| Formula | Symmetry | Functional | Remark | Mixing energy relative to Ga$_{2}$O$_{3}$ and In$_{2}$O$_{3}$ in the R-3c structure [meV per atom] |
|---|---|---|---|---|
| InGa3O6 | R3 | r2SCAN+D4 | doubtful: it includes the strain energy of another functional's geometry | 25.09 |
| In$_{3}$GaO$_{6}$ | R3, no. 146 | MACE-MPA-0+D3(BJ) (machine-learned potential) | - | 19.73 |